{"compound": "NaInO₂", "space_group": "R3̄m, No. 166", "method": "DFT-LDA", "mean electron mass [electron masses]": 0.28}
{"compound": "CaPbS₂", "space_group": "C2/m, No. 12", "method": "DFT (PBEsol)", "remark": "doubtful", "mean electron mass [electron masses]": 0.53}
{"compound": "Ca2CdSbBi", "space_group": "Cmc21", "method": "r2SCAN+D4", "mean electron mass [electron masses]": 0.30}
{"compound": "BeZnTe₂", "space_group": "I4̄2d, No. 122", "method": "DFT-LDA", "mean electron mass [electron masses]": 0.34}
{"compound": "In2Al2Te3S3", "space_group": "Cm", "method": "HSE06+D3(BJ)", "mean electron mass [electron masses]": 0.53}
{"compound": "ScGaAlN₃", "space_group": "Imm2, No. 44", "method": "DFT (PBEsol)", "mean electron mass [electron masses]": 0.48}
{"compound": "CdInPSe", "space_group": "R3m, No. 160", "method": "hybrid DFT (HSE06)", "mean electron mass [electron masses]": 0.09}
{"compound": "GeHfO₃", "space_group": "P2₁/m, No. 11", "method": "MS2", "mean electron mass [electron masses]": 0.82}